Computed values

RPBE//rev-vdW-DF2 predicts that BHCl2* dissociation to BCl2* + H* at the (100) surface of rhodium (remark: the saddle is mainly another motion than the bond's breaking; further bonds break past the saddle) has an activation energy from the adsorbed reactant of 0.00 eV and an apparent activation energy relative to the gas-phase reactant of -0.92 eV.

r2SCAN+rVV10//rev-vdW-DF2 predicts that the reaction Ru(chd)(CO)3* → Ru(chd)(CO)2* + CO* on Ru(0001) precovered with 3.8 CO per nm² (1.59 nm² cell, chd: 1,3-cyclohexadiene) (remark: the same calculation in rev-vdW-DF2 missed its lab check on clean surfaces' barriers) has an activation energy from the adsorbed reactant of 0.16 eV, an apparent activation energy relative to the gas-phase reactant of -4.27 eV and a coverage-induced shift of the transition-state energy from its clean-surface value, both relative to the gas phase of -0.11 eV.

r2SCAN+rVV10//rev-vdW-DF2 gives the reaction Al(acac)I2* → Al(acac)I* + I* on Al-terminated NiAl(100) (acac: acetylacetonate) (remark: the same calculation in rev-vdW-DF2 missed its lab check; the barrier may be too low, as DFT didn't follow the whole path) an activation energy from the adsorbed reactant of 0.28 eV and an apparent activation energy relative to the gas-phase reactant of -3.75 eV.

optB88-vdW//rev-vdW-DF2 predicts that the reaction RuCp2* → Ru(cyclo[CCHCHCHCH])(Cp)* + H* on Al-terminated RuAl(100) precovered with 6.2 CH3 per nm² (periodic surface cell of 1.61 square nanometres) (remark: the same calculation in rev-vdW-DF2 missed its lab check on clean surfaces' barriers) has an activation energy from the adsorbed reactant of 1.56 eV, an apparent activation energy relative to the gas-phase reactant of 0.75 eV and a coverage-induced shift of the transition-state energy from its clean-surface value, both relative to the gas phase of 0.38 eV.